DFT (r2SCAN) run on tetragonal CaYAu2 (P4/mmm) finished: imaginary part of the dielectric constant due to interband transitions at 0.5 eV = 54, imaginary part of the dielectric constant due to interband transitions at 0.75 eV = 20, imaginary part of the dielectric constant due to interband transitions at 1 eV = 8.7, imaginary part of the dielectric constant due to interband transitions at 1.25 eV = 5.4, imaginary part of the dielectric constant due to interband transitions at 1.5 eV = 5.9, imaginary part of the dielectric constant due to interband transitions at 2 eV = 4.3
DFT (r2SCAN) run on tetragonal CuAgGa4 (P4/mmm) finished: imaginary part of the dielectric constant due to interband transitions at 3 eV = 9.0, imaginary part of the dielectric constant due to interband transitions at 5 eV = 3.6
DFT (r2SCAN) run on YNi4B2 (P42/mnm) finished: imaginary part of the dielectric constant due to interband transitions at 3 eV = 12, imaginary part of the dielectric constant due to interband transitions at 5 eV = 7.4
DFT (r2SCAN) run on Hf2Ni2Cu3 (C2/m) finished: imaginary part of the dielectric constant due to interband transitions at 0.5 eV = 84, imaginary part of the dielectric constant due to interband transitions at 0.75 eV = 56, imaginary part of the dielectric constant due to interband transitions at 1 eV = 40, imaginary part of the dielectric constant due to interband transitions at 1.25 eV = 33, imaginary part of the dielectric constant due to interband transitions at 1.5 eV = 25, imaginary part of the dielectric constant due to interband transitions at 2 eV = 18
DFT (r2SCAN) run on Sr3CaMg3 (Cmmm) finished: imaginary part of the dielectric constant due to interband transitions at 3 eV = 4.9, imaginary part of the dielectric constant due to interband transitions at 5 eV = 1.4
DFT (r2SCAN) run on tetragonal ZrAuSn2 (P4/mmm) finished: imaginary part of the dielectric constant due to interband transitions at 0.5 eV = 86, imaginary part of the dielectric constant due to interband transitions at 0.75 eV = 63, imaginary part of the dielectric constant due to interband transitions at 1 eV = 36, imaginary part of the dielectric constant due to interband transitions at 1.25 eV = 28, imaginary part of the dielectric constant due to interband transitions at 1.5 eV = 24, imaginary part of the dielectric constant due to interband transitions at 2 eV = 23
DFT (r2SCAN) run on tetragonal Mn2Fe (I4/mmm) finished: imaginary part of the dielectric constant due to interband transitions at 0.5 eV = 82, imaginary part of the dielectric constant due to interband transitions at 0.75 eV = 51, imaginary part of the dielectric constant due to interband transitions at 1 eV = 31, imaginary part of the dielectric constant due to interband transitions at 1.25 eV = 28, imaginary part of the dielectric constant due to interband transitions at 1.5 eV = 31, imaginary part of the dielectric constant due to interband transitions at 2 eV = 29
DFT (r2SCAN) run on hexagonal Nb4GeC2As (P-6m2) finished: imaginary part of the dielectric constant due to interband transitions at 3 eV = 15, imaginary part of the dielectric constant due to interband transitions at 5 eV = 11
DFT (r2SCAN) run on orthorhombic Pt3AgB (Imm2) finished: imaginary part of the dielectric constant due to interband transitions at 3 eV = 11, imaginary part of the dielectric constant due to interband transitions at 5 eV = 7.5
r2SCAN+rVV10 run on monoclinic Y6P2Te3S (C2/m) finished: imaginary part of the dielectric constant due to interband transitions at 0.5 eV = 30, imaginary part of the dielectric constant due to interband transitions at 0.75 eV = 20, imaginary part of the dielectric constant due to interband transitions at 1 eV = 6.1, imaginary part of the dielectric constant due to interband transitions at 1.25 eV = 3.1, imaginary part of the dielectric constant due to interband transitions at 1.5 eV = 2.8, imaginary part of the dielectric constant due to interband transitions at 2 eV = 8.6
DFT (r2SCAN) run on tetragonal HfZr3Pd12 (P4/mmm) finished: imaginary part of the dielectric constant due to interband transitions at 0.5 eV = 5.4, imaginary part of the dielectric constant due to interband transitions at 0.75 eV = 7.4, imaginary part of the dielectric constant due to interband transitions at 1 eV = 13, imaginary part of the dielectric constant due to interband transitions at 1.25 eV = 15, imaginary part of the dielectric constant due to interband transitions at 1.5 eV = 20, imaginary part of the dielectric constant due to interband transitions at 2 eV = 36
DFT (r2SCAN) run on trigonal Ta4Au2CN (P-3m1) finished: imaginary part of the dielectric constant due to interband transitions at 3 eV = 18, imaginary part of the dielectric constant due to interband transitions at 5 eV = 8.5
DFT (r2SCAN) run on Mn4Ir7Ge6 (Im-3m) finished: imaginary part of the dielectric constant due to interband transitions at 0.5 eV = 25, imaginary part of the dielectric constant due to interband transitions at 0.75 eV = 21, imaginary part of the dielectric constant due to interband transitions at 1 eV = 21, imaginary part of the dielectric constant due to interband transitions at 1.25 eV = 21, imaginary part of the dielectric constant due to interband transitions at 1.5 eV = 15, imaginary part of the dielectric constant due to interband transitions at 2 eV = 17
DFT (r2SCAN) run on tetragonal Ba2SrB18 (P4/mmm) finished: imaginary part of the dielectric constant due to interband transitions at 0.5 eV = 0.00, imaginary part of the dielectric constant due to interband transitions at 0.75 eV = 0.01, imaginary part of the dielectric constant due to interband transitions at 1 eV = 0.03, imaginary part of the dielectric constant due to interband transitions at 1.25 eV = 0.05, imaginary part of the dielectric constant due to interband transitions at 1.5 eV = 0.09, imaginary part of the dielectric constant due to interband transitions at 2 eV = 1.9
DFT (r2SCAN) run on orthorhombic Ti2Ge3 (Cmce) finished: imaginary part of the dielectric constant due to interband transitions at 3 eV = 18, imaginary part of the dielectric constant due to interband transitions at 5 eV = 15
DFT (r2SCAN) run on cubic Sr2Ca6Ru (Fm-3m) finished: imaginary part of the dielectric constant due to interband transitions at 3 eV = 3.0, imaginary part of the dielectric constant due to interband transitions at 5 eV = 1.4
DFT (r2SCAN) run on tetragonal Sc2TaAg (P4/mmm) finished: imaginary part of the dielectric constant due to interband transitions at 0.5 eV = 53, imaginary part of the dielectric constant due to interband transitions at 0.75 eV = 35, imaginary part of the dielectric constant due to interband transitions at 1 eV = 32, imaginary part of the dielectric constant due to interband transitions at 1.25 eV = 35, imaginary part of the dielectric constant due to interband transitions at 1.5 eV = 28, imaginary part of the dielectric constant due to interband transitions at 2 eV = 18
DFT (r2SCAN) run on hexagonal V4SiC2S (P-6m2) finished: imaginary part of the dielectric constant due to interband transitions at 3 eV = 12, imaginary part of the dielectric constant due to interband transitions at 5 eV = 13
DFT (r2SCAN) run on La2TaIr3 (R-3m) finished: imaginary part of the dielectric constant due to interband transitions at 0.5 eV = 41, imaginary part of the dielectric constant due to interband transitions at 0.75 eV = 31, imaginary part of the dielectric constant due to interband transitions at 1 eV = 24, imaginary part of the dielectric constant due to interband transitions at 1.25 eV = 22, imaginary part of the dielectric constant due to interband transitions at 1.5 eV = 21, imaginary part of the dielectric constant due to interband transitions at 2 eV = 22
DFT (r2SCAN) run on Ir2CuZn8 (Immm) finished: imaginary part of the dielectric constant due to interband transitions at 0.5 eV = 89, imaginary part of the dielectric constant due to interband transitions at 0.75 eV = 53, imaginary part of the dielectric constant due to interband transitions at 1 eV = 32, imaginary part of the dielectric constant due to interband transitions at 1.25 eV = 21, imaginary part of the dielectric constant due to interband transitions at 1.5 eV = 27, imaginary part of the dielectric constant due to interband transitions at 2 eV = 18
DFT (r2SCAN) run on orthorhombic Sc3RhB7 (Cmcm) finished: imaginary part of the dielectric constant due to interband transitions at 3 eV = 13, imaginary part of the dielectric constant due to interband transitions at 5 eV = 8.3
DFT (r2SCAN) run on tetragonal Mg5Ag4Ge (P4/mmm) finished: imaginary part of the dielectric constant due to interband transitions at 3 eV = 4.6, imaginary part of the dielectric constant due to interband transitions at 5 eV = 2.9
DFT (r2SCAN) run on orthorhombic Y3Co2Si7 (Amm2) finished: imaginary part of the dielectric constant due to interband transitions at 0.5 eV = 57, imaginary part of the dielectric constant due to interband transitions at 0.75 eV = 33, imaginary part of the dielectric constant due to interband transitions at 1 eV = 24, imaginary part of the dielectric constant due to interband transitions at 1.25 eV = 24, imaginary part of the dielectric constant due to interband transitions at 1.5 eV = 21, imaginary part of the dielectric constant due to interband transitions at 2 eV = 23
DFT (r2SCAN) run on CaPtP (I41md) finished: imaginary part of the dielectric constant due to interband transitions at 3 eV = 7.2, imaginary part of the dielectric constant due to interband transitions at 5 eV = 4.5
DFT (r2SCAN) run on tetragonal Cu2Au2Sb (P4/mbm) finished: imaginary part of the dielectric constant due to interband transitions at 3 eV = 12, imaginary part of the dielectric constant due to interband transitions at 5 eV = 6.1
DFT (r2SCAN) run on tetragonal Y2PdZn (P4/mmm) finished: imaginary part of the dielectric constant due to interband transitions at 3 eV = 7.7, imaginary part of the dielectric constant due to interband transitions at 5 eV = 8.5
DFT (r2SCAN) run on monoclinic HfZr2C3 (C2/m) finished: imaginary part of the dielectric constant due to interband transitions at 0.5 eV = 30, imaginary part of the dielectric constant due to interband transitions at 0.75 eV = 31, imaginary part of the dielectric constant due to interband transitions at 1 eV = 25, imaginary part of the dielectric constant due to interband transitions at 1.25 eV = 20, imaginary part of the dielectric constant due to interband transitions at 1.5 eV = 17, imaginary part of the dielectric constant due to interband transitions at 2 eV = 15
DFT (r2SCAN) run on monoclinic Sr2Pt2In (C2/c) finished: imaginary part of the dielectric constant due to interband transitions at 0.5 eV = 58, imaginary part of the dielectric constant due to interband transitions at 0.75 eV = 36, imaginary part of the dielectric constant due to interband transitions at 1 eV = 35, imaginary part of the dielectric constant due to interband transitions at 1.25 eV = 29, imaginary part of the dielectric constant due to interband transitions at 1.5 eV = 21, imaginary part of the dielectric constant due to interband transitions at 2 eV = 15
DFT (r2SCAN) run on monoclinic Au5Sn6 (C2/m) finished: imaginary part of the dielectric constant due to interband transitions at 3 eV = 9.5, imaginary part of the dielectric constant due to interband transitions at 5 eV = 3.3
DFT (r2SCAN) run on cubic NbVMn2 (Fm-3m) finished: imaginary part of the dielectric constant due to interband transitions at 3 eV = 21, imaginary part of the dielectric constant due to interband transitions at 5 eV = 13
r2SCAN+rVV10 run on tetragonal Mg2In2Bi (P4/mbm) finished: imaginary part of the dielectric constant due to interband transitions at 3 eV = 8.2, imaginary part of the dielectric constant due to interband transitions at 5 eV = 2.3
DFT (r2SCAN) run on tetragonal ZrCuGeSb (P4/nmm) finished: imaginary part of the dielectric constant due to interband transitions at 0.5 eV = 52, imaginary part of the dielectric constant due to interband transitions at 0.75 eV = 36, imaginary part of the dielectric constant due to interband transitions at 1 eV = 29, imaginary part of the dielectric constant due to interband transitions at 1.25 eV = 24, imaginary part of the dielectric constant due to interband transitions at 1.5 eV = 23, imaginary part of the dielectric constant due to interband transitions at 2 eV = 19